First-principles data

MACE-MPA-0 (machine-learned potential) gives rhombohedral ordered ScSe0.2Te0.8 in R-3m a volume of 24.6 Å^3/atom.
DFT (r2SCAN) gives rhombohedral NaLiGeTeO6 in R3 a volume of 11.4 Å^3/atom.
DFT-PBEsol gives tetragonal Co2Pd2Mn in I4mm (remark: without LO-TO splitting) a highest Γ-point phonon frequency of 264 cm-1.
hybrid DFT (HSE06) predicts that tetragonal Rb2VF4 in I4/mmm (uud state) has a magnetic moment per atom of 0.14 Bohr magnetons per atom.
DFT (r2SCAN) gives rhombohedral MgCr3VS8 in R3m an E_f of -1.08 eV/atom.
vdW-DF-cx predicts that tetragonal Sc2ZrPd in P4/mmm has a C13 of 72.43 GPa, a C33 of 119.0 GPa, a C44 of 59.10 GPa, a ν_VRH of 0.293, a longitudinal wave speed cL in a polycrystal of 5.118 km/s and an aggregate shear-wave velocity VS of 2.770 km/s.
MACE-MPA-0 (machine-learned potential) gives V2CoNiSi2 in P-4m2 a volume of 13.7 Å^3/atom.
DFT-PBEsol predicts that trigonal Zr3NbAl2C2 in P-3m1 has a unit cell dimension a of 3.245 Å, a unit-cell edge length c of 28.62 Å, a crystallographic density Dx of 5.658 g cm⁻³ and an average nearest-neighbor distance of 2.427 Å.
PET-OMat-S (machine-learned potential) gives triclinic ordered RuAsTe0.5Se0.5 in P-1 a volume of 19.3 Å^3/atom.
DFT (r2SCAN) predicts that monoclinic Ta2Nb4As3Bi3 in Cm has a volume of 20.3 Å^3/atom.
rVV10 gives orthorhombic copper(I) dicyanamide (CuC2N3) in Cmcm a bulk modulus B0 of 19 GPa.
hybrid DFT (HSE06) predicts that tetragonal CaTiPb2O6 in P4mm (under biaxial strain of +0.75% in the (001) plane) has a calculated direct gap Eg,dir of 3.037 eV.